DFT results

Within DFT (r2SCAN), the (1 0 1) facet of Ag-Cu compound Ag3Cu2 (P4/mmm, No. 123) (film 11.1 angstroms in thickness) is found to have an electron work function of 4.23 eV.
Within PET-OMat-S+D3(BJ) (machine-learned potential), a neutral As interstitial in Ga3NPAs (P3m1) (36-atom cell, from the pure elements) (remark: doubtful: the cells may differ in a second way, such as a distortion that only some of them made, so their differences needn't come from the stated change) is found to have a defect formation energy of 0.05 eV.
Within optB86b-vdW, the (001) surface of SrZrO3 (C2/c) (11.1 Å film) is found to have an ionization potential of 5.47 eV.
Within BEEF-vdW, the ZrNbCAs(11-20) surface (P-3m1, No. 164) (film 8.4 angstroms in thickness) (remark: doubtful: the differences between the cells may be largely numerical noise or rounding) is found to have an electron work function of 4.18 eV.